{"formula": "[Ru(C2H4NO2)(OH)(H2O)3] in aqueous solution", "case": "octahedral, singlet, ligand bound by 1 amine N and 1 carboxyl O; ligand, in any protonation state: glycinate", "xc": "B3LYP-D4/C-PCM with 12 explicit outer waters", "mean ruthenium–carboxyl oxygen bond length [Å]": 2.081, "mean coordination bond length ⟨Ru–N(amine)⟩ [Å]": 2.097, "d_avg(Ru–OH) [Å]": 2.115, "mean Ru–O(water) bond distance [Å]": 2.203, "number of H-bonds donated to outer-shell waters": 8, "number of H-bonds accepted from outer-shell waters": 7}